We ran r2SCANh, of the electrons alone, at long wavelengths on Cs3Ge3Hf2LuO16Te (Cm) and found that its RI is 1.576 and its birefringence is 0.013.
When AsBaBiF5PbTl (Pmn21) is calculated with rev-vdW-DF2, the calculated density is 6.96 g/cm³ and the ΔE vs. competing phases is 29 meV per atom.
When CGa3Ta4W (P6322) is calculated with r²SCAN, the net magnetic moment μ is 0.00 μB per atom.
When the (01-12) Dy9H11S8 surface (R-3m) is calculated with r2SCAN+rVV10, the surface energy is 1.21 J/m^2.